Calculated properties

CdSnSe2 [#123] / SCAN / electronic DOS in a window of about ±0.2 eV centered on the Fermi energy: 0.161 states/eV per atom / mean Fermi velocity ⟨vF⟩: 7.842 10⁵ m/s
NbZn2Mg [#123], on the lattice of NbZn2Al / optB86b-vdW / electronic DOS in a window of about ±0.2 eV centered on the Fermi energy: 0.434 states/eV per atom / mean Fermi velocity ⟨vF⟩: 4.399 10⁵ m/s
Y4RuCo [#97], on the lattice of Sc4RuCo / optB88-vdW / electronic DOS in a window of about ±0.2 eV centered on the Fermi energy: 1.079 states/eV per atom
Mg2AuCu [P4/mmm], on the lattice of Mg2AuAg / HISS+SOC / electronic DOS in a window of about ±0.2 eV centered on the Fermi energy: 0.253 states/eV per atom / mean Fermi velocity ⟨vF⟩: 12.41 10⁵ m/s
Ti4Pd [#139] / revTPSS / electronic DOS in a window of about ±0.2 eV centered on the Fermi energy: 1.357 states/eV per atom
Ti6IrBi [#200], +1.5% biaxial strain in the (001) plane, other dimensions held / hybrid DFT (HSE06) / electronic DOS in a window of about ±0.2 eV centered on the Fermi energy: 0.427 states/eV per atom / strain energy per atom: 7.934 meV atom⁻¹ / average in-plane stress (tensile positive): 4.947 GPa
BaAu2Ga2 [I4/mmm], +2.25% uniaxial strain along [001], other dimensions held / rSCAN / electronic DOS in a window of about ±0.2 eV centered on the Fermi energy: 0.524 states/eV per atom
CdAl3N [#221], on the lattice of CdSc3N / hybrid DFT (HSE06) / electronic DOS in a window of about ±0.2 eV centered on the Fermi energy: 0.426 states/eV per atom
VSi [#62], on the lattice of TiSi / DFT (r2SCAN) / electronic DOS in a window of about ±0.2 eV centered on the Fermi energy: 0.858 states/eV per atom
Rh2ZnAl [#225], +1% uniaxial strain along [001] / DFT (r2SCAN) / electronic DOS in a window of about ±0.2 eV centered on the Fermi energy: 0.266 states/eV per atom / mean Fermi velocity ⟨vF⟩: 8.136 10⁵ m/s / strain energy per atom: 0.936 meV atom⁻¹ / uniaxial stress σ (positive in tension): 2.258 GPa
V2Au [#12], -0.8% uniaxial strain along [001] / hybrid DFT (HSE06) / electronic DOS in a window of about ±0.2 eV centered on the Fermi energy: 0.628 states/eV per atom / strain energy per atom: 0.289 meV atom⁻¹ / uniaxial stress σ (positive in tension): -0.970 GPa
Mn3Mo [#71] / PBEsol+SOC (remark: doubtful) / electronic DOS in a window of about ±0.2 eV centered on the Fermi energy: 1.528 states/eV per atom / largest atomic spin magnetic moment: 2.551 μ_B / maximum magnitude of the site-projected orbital moment: 0.009 μ_B
MgTi3N [#221] / DFT-PBEsol / electronic DOS in a window of about ±0.2 eV centered on the Fermi energy: 0.605 states/eV per atom / Hill shear modulus: 89.09 GPa / VRH-averaged elastic modulus E: 223.2 GPa / elastic stiffness c11: 269.9 GPa / elastic stiffness c12: 90.53 GPa / elastic stiffness c44: 88.69 GPa
CaRh2TlSn [#107], at 5 GPa / optB86b-vdW / electronic DOS in a window of about ±0.2 eV centered on the Fermi energy: 0.422 states/eV per atom
ThSi2-type YSi2 [#141], +3% biaxial strain in the (110) plane, other dimensions held / optB88-vdW / electronic DOS in a window of about ±0.2 eV centered on the Fermi energy: 0.359 states/eV per atom / strain energy per atom: 19.71 meV atom⁻¹ / average in-plane stress (tensile positive): 5.061 GPa
Ta2GaB [#194] / DFT (LDA) / electronic DOS in a window of about ±0.2 eV centered on the Fermi energy: 0.210 states/eV per atom
CaZr2Ir2 [#139] / DFT-PBEsol / electronic DOS in a window of about ±0.2 eV centered on the Fermi energy: 0.709 states/eV per atom
ReSeTe [#156], on the lattice of CrSeTe / rVV10 / electronic DOS in a window of about ±0.2 eV centered on the Fermi energy: 0.838 states/eV per atom / mean Fermi velocity ⟨vF⟩: 2.453 10⁵ m/s / spin polarization around the Fermi energy: 71.21 % / largest atomic spin magnetic moment: 0.869 μ_B
ordered Ta0.5Nb0.5W0.5Mo0.5 [#216] / DFT-PBEsol / electronic DOS in a window of about ±0.2 eV centered on the Fermi energy: 0.599 states/eV per atom / mean Fermi velocity ⟨vF⟩: 7.800 10⁵ m/s / unscreened plasma energy averaged over polarisation directions: 8.170 eV / directionally averaged resistivity–mean free path product: 6.696 10⁻¹⁶ Ω m²
ordered Ga0.2Al0.8P0.8Sb0.2 [#160] / DFT-PBEsol / electronic DOS in a window of about ±0.2 eV centered on the Fermi energy: 0.046 states/eV per atom / Hill shear modulus: 39.28 GPa / VRH-averaged elastic modulus E: 100.5 GPa / elastic stiffness c11: 132.5 GPa / elastic stiffness c12: 48.97 GPa / elastic stiffness c13: 42.06 GPa
LuYInGa [#99] / DFT (r2SCAN) (remark: doubtful) / electronic DOS in a window of about ±0.2 eV centered on the Fermi energy: 0.532 states/eV per atom / mean Fermi velocity ⟨vF⟩: 4.810 10⁵ m/s
ZrPd2Au [#139], at 10 GPa / HISS+SOC / electronic DOS in a window of about ±0.2 eV centered on the Fermi energy: 0.257 states/eV per atom / mean Fermi velocity ⟨vF⟩: 7.280 10⁵ m/s
Pt2CdCu [#99] / r²SCAN+rVV10 / electronic DOS in a window of about ±0.2 eV centered on the Fermi energy: 0.444 states/eV per atom / mean Fermi velocity ⟨vF⟩: 7.368 10⁵ m/s
MoAu6Zn [#123] / r²SCAN+rVV10 / electronic DOS in a window of about ±0.2 eV centered on the Fermi energy: 0.390 states/eV per atom / spin polarization around the Fermi energy: -32.85 % / largest atomic spin magnetic moment: 2.862 μ_B
ordered W0.5Mo0.5 [#227] / LDA (VWN) / electronic DOS in a window of about ±0.2 eV centered on the Fermi energy: 0.565 states/eV per atom
PdSnTe2 [#166] / WC / electronic DOS in a window of about ±0.2 eV centered on the Fermi energy: 0.558 states/eV per atom / mean Fermi velocity ⟨vF⟩: 8.248 10⁵ m/s
ScIr2Pb [#225] / DFT (LDA) / electronic DOS in a window of about ±0.2 eV centered on the Fermi energy: 1.182 states/eV per atom / mean Fermi velocity ⟨vF⟩: 2.149 10⁵ m/s / spin polarization around the Fermi energy: -0.25 % / largest atomic spin magnetic moment: 0.175 μ_B
AgScGa [#194] / DFT-PBEsol / electronic DOS in a window of about ±0.2 eV centered on the Fermi energy: 0.642 states/eV per atom
TiAs [#129] / DFT (LDA) / electronic DOS in a window of about ±0.2 eV centered on the Fermi energy: 0.669 states/eV per atom / mean Fermi velocity ⟨vF⟩: 3.800 10⁵ m/s
GeSbTe3 [#160] / DFT (LDA) / electronic DOS in a window of about ±0.2 eV centered on the Fermi energy: 0.547 states/eV per atom
YTiPt4Al2 [P-6m2] / SCAN / electronic DOS in a window of about ±0.2 eV centered on the Fermi energy: 0.621 states/eV per atom
Ti8Hg [#139] / DFT (r2SCAN) / electronic DOS in a window of about ±0.2 eV centered on the Fermi energy: 1.218 states/eV per atom